| Crystal | Symmetry | Method | Result |
|---|---|---|---|
| Y₂MnSe₄ | Fd-3m | r²SCAN+rVV10 | one-dimensional rms displacement of Y atoms at 298 K 0.105 Å; one-dimensional rms displacement of Mn atoms at 298 K 0.109 Å; one-dimensional rms displacement of Se atoms at 298 K 0.105 Å |
| MgHgS₂ | I-42d | DFT-r2SCAN | one-dimensional rms displacement of Mg atoms at 298 K 0.121 Å; one-dimensional rms displacement of Hg atoms at 298 K 0.163 Å; one-dimensional rms displacement of S atoms at 298 K 0.118 Å |
| K₃NpO₄(O₂) | P2₁/c | DFT-r2SCAN | one-dimensional rms displacement of K atoms at 298 K 0.141 Å; one-dimensional rms displacement of Np atoms at 298 K 0.091 Å; one-dimensional rms displacement of O atoms at 298 K 0.128 Å |
| Ca₂VN₃ | C2/c | DFT-r2SCAN | one-dimensional rms displacement of Ca atoms at 298 K 0.087 Å; one-dimensional rms displacement of V atoms at 298 K 0.063 Å; one-dimensional rms displacement of N atoms at 298 K 0.091 Å |
| Mg₃CdSe₄ | P-43m | r²SCAN+rVV10 | one-dimensional rms displacement of Mg atoms at 298 K 0.129 Å; one-dimensional rms displacement of Cd atoms at 298 K 0.138 Å; one-dimensional rms displacement of Se atoms at 298 K 0.121 Å |
| Ca3GeO4Cl2 | Pnma | DFT-r2SCAN | one-dimensional rms displacement of Ca atoms at 298 K 0.101 Å; one-dimensional rms displacement of Ge atoms at 298 K 0.077 Å; one-dimensional rms displacement of O atoms at 298 K 0.098 Å; one-dimensional rms displacement of Cl atoms at 298 K 0.151 Å |
| PbZrO₃ | R-3 | r²SCAN+rVV10 | one-dimensional rms displacement of Pb atoms at 298 K 0.101 Å; one-dimensional rms displacement of Zr atoms at 298 K 0.094 Å; one-dimensional rms displacement of O atoms at 298 K 0.114 Å |
| Ba2NH | R-3m | DFT-r2SCAN | one-dimensional rms displacement of Ba atoms at 298 K 0.117 Å; one-dimensional rms displacement of N atoms at 298 K 0.140 Å; one-dimensional rms displacement of H atoms at 298 K 0.200 Å |